Within r2SCAN ΔSCF, an In atom (with a share of the trapped electrons; neighbours O at 2.09, 2.15 and 2.18 Å; nearest metal Zn at 2.79 Å; 1.62 Å from the defect) at an O vacancy (charge 0; the missing O was bonded to 1 In, 1 Ga and 1 Zn; nearest metals In at 1.6 Å, Ga at 1.7 Å, Zn at 1.8 Å, In at 3.7 Å and Zn at 4.0 Å) in amorphous InGaZnO4 of low density (4.75 g/cm³) (remark: not checked against measurements; a learned potential made the glass) is found to have an In 3d core-level binding energy shift relative to the In average in the defect-free film of 0.16 eV.